compound, space group, system, method, remark, surface energy per unit area [J m⁻²], measured
(101)-oriented N₂O₂WZr surface, P2₁, -, DFT-r2SCAN, -, 1.2, -
(001)-oriented CMn₄OsTcZn₂ surface, Pmmm, -, DFT-r2SCAN, -, 1.6, -
Mo3Mn, P4/mmm, (214) surface, DFT-r2SCAN, -, 2.8, -
Li2NiMo3N6, P6322, (10-12) surface, DFT-r2SCAN, -, 1.8, -
(101̄7)-oriented O₂ScY surface, R3̄m, -, DFT-r2SCAN, -, 1.2, -
(301)-oriented BaNa₂SnTe₄ surface, I4̄2m, -, r²SCAN+rVV10, -, 0.5, -
(110)-oriented BeC₂Sc₂ surface, I4/mmm, -, r²SCAN+rVV10, -, 1.4, -
(100)-oriented AuO₂Tl surface, Cmcm, -, DFT-r2SCAN, -, 0.2, -
(110)-oriented Co₇NiSi₁₆ surface, Fm3̄m, spin-paired calculation, DFT-r2SCAN, -, 1.9, -
Zr4PtSi4, C2/m, (001) surface, DFT-r2SCAN, -, 1.9, -
(111)-oriented Au₂CrNbV₄ surface, P4̄m2, -, DFT-r2SCAN, -, 2.3, -
(103)-oriented CuNi₄Pd₃ surface, P4/mmm, -, DFT-r2SCAN, -, 1.8, -
K2Si2B6O, R-3m, (0001) surface, DFT-r2SCAN, -, 0.9, -
(150)-oriented AuS₂Tl surface, Cmcm, -, DFT-r2SCAN, perhaps lowered by a distortion, 0.2, -
(011̄1)-oriented Ag₂Cl₃Li surface, P3̄m1, -, DFT-r2SCAN, -, 0.2, -
(211)-oriented BePd surface, P2₁3, -, DFT-r2SCAN, -, 1.8, -
(110)-oriented alpha-MoSi₂ surface, -, -, DFT-PBEsol, -, 2.4, -
CoNiGe, P63/mmc, (11-20) surface, DFT-r2SCAN, -, 1.3, -
(321)-oriented willemite-II N₄Si₃ surface, -, -, DFT-r2SCAN, may be polar, 3.1, N4Si3 (phase not stated): mean surface energy = 1.8 J/m² (clean powder)
(32̄1̄2)-oriented O₁₈Sc₆Sr₇Ti surface, R3̄, -, DFT-r2SCAN, -, 1.2, -
(001)-oriented BaHfLa₃O₁₂ScY₂ surface, P1, -, DFT-r2SCAN, may be polar, 1.2, -
NaInSnO4, P21/c, (021) surface, DFT-r2SCAN, -, 1.3, -
(100)-oriented CsFeO₂ surface, Ima2, -, r²SCAN+U, -, 0.9, -
(110)-oriented Hf₂Si surface, Pnma, -, DFT-r2SCAN, -, 2.0, -
(011̄1)-oriented Cr₂Fe₃Mn₃Ti₃Zr surface, P3m1, -, DFT-r2SCAN, -, 2.4, -
(0001)-oriented CrNbSe₄ surface, P3m1, -, r²SCAN+rVV10, -, 0.2, -
(101̄7)-oriented Ga₂SSb₂ surface, R3̄m, -, r²SCAN+rVV10, -, 0.1, -
(101)-oriented Fe₃P₂W surface, Pmn2₁, -, DFT-r2SCAN, -, 2.1, -
(101̄2)-oriented Mn₃Nb₂Si surface, P6₃/mmc, -, DFT-r2SCAN, -, 2.6, -
Nd3Tb3CrSbTe, P-6, (21-30) surface, DFT-PBEsol, -, 0.9, -
(213̄0)-oriented As₇Nb₉Pd surface, P6̄, -, DFT-r2SCAN, -, 1.8, -
(0001)-oriented BSi₂Ta₃Zr₃ surface, P6̄2m, -, DFT-r2SCAN, -, 2.5, -